First-principles data

| Compound | Symmetry | System | Theory | Remark | Result |
|---|---|---|---|---|---|
| PrPdHg5 | P4/mmm | (112) surface | r2SCAN meta-GGA | on (112), S next to Pr, H to Hg and Pr | barrier to splitting adsorbed H2S in r2SCAN 0.45 eV; transition-state energy for splitting H2S in r2SCAN -0.16 eV; energy of H2S's fragments side by side in r2SCAN -0.78 eV |
| (112)-oriented La2Pt4ZnSi3 surface | P-4m2 | - | r2SCAN meta-GGA | on (112), S next to La, H to La and Pt | barrier to splitting adsorbed H2S in r2SCAN 0.00 eV; transition-state energy for splitting H2S in r2SCAN -0.667 eV |
| Mg5Pd6Bi | Cmmm | (010) surface | r2SCAN meta-GGA | on the MgPd side of (010), S next to Mg and Pd, H to Pd | barrier to splitting adsorbed H2S in r2SCAN 0.09 eV; energy of H2S's fragments side by side in r2SCAN -1.47 eV; transition-state energy for splitting H2S in r2SCAN -0.256 eV |
| (10-10)-oriented SrPd2Ga3 surface | P6/mmm | - | r2SCAN meta-GGA | on the SrGa side of (10−10), S nearest to Sr, H to Ga | barrier to splitting adsorbed H2S in r2SCAN 0.00 eV; transition-state energy for splitting H2S in r2SCAN -0.575 eV |
| (110)-oriented Hf2Pd3Zn surface | P4mm | - | r2SCAN meta-GGA | on (110), S nearest to Hf, H to Pd | barrier to splitting adsorbed H2S in r2SCAN 0.04 eV; transition-state energy for splitting H2S in r2SCAN -0.758 eV |
| (114)-oriented Pd4Au3Zn surface | I4/mmm | - | r2SCAN meta-GGA | on (114), next to Pd | barrier to splitting adsorbed H2S in r2SCAN 0.17 eV; energy of H2S's fragments side by side in r2SCAN -1.35 eV; transition-state energy for splitting H2S in r2SCAN -0.619 eV |
| Pt7SnSi2 | I4/mmm | (116) surface | r2SCAN meta-GGA | on (116), next to Pt | barrier to splitting adsorbed H2S in r2SCAN 0.01 eV; transition-state energy for splitting H2S in r2SCAN -0.979 eV; energy of H2S's fragments side by side in r2SCAN -1.65 eV |
| (001)-oriented ScPd5Ge surface | P4/mmm | - | r2SCAN meta-GGA | on (001), next to Pd | barrier to splitting adsorbed H2S in r2SCAN 0.22 eV; transition-state energy for splitting H2S in r2SCAN -0.122 eV |
| (110)-oriented WPt8 surface | I4/mmm | - | r2SCAN meta-GGA | on (110), next to Pt | barrier to splitting adsorbed H2S in r2SCAN 0.08 eV; energy of H2S's fragments side by side in r2SCAN -1.83 eV; transition-state energy for splitting H2S in r2SCAN -0.753 eV |
| (112)-oriented Ta2Ni3Ru3 surface | Pmmm | - | r2SCAN meta-GGA | on (112), S next to Ru and Ta, H to Ta | barrier to splitting adsorbed H2S in r2SCAN 0.64 eV; transition-state energy for splitting H2S in r2SCAN -0.767 eV |
| (211)-oriented TmNiB4 surface | Pbam | - | r2SCAN meta-GGA | on (211), next to Tm | barrier to splitting adsorbed H2S in r2SCAN 0.08 eV |
| (101)-oriented La2Pd3Sn5 surface | Ibam | - | r2SCAN meta-GGA | on (101), S next to La, H to La and Pd | barrier to splitting adsorbed H2S in r2SCAN 0.18 eV; transition-state energy for splitting H2S in r2SCAN -0.418 eV |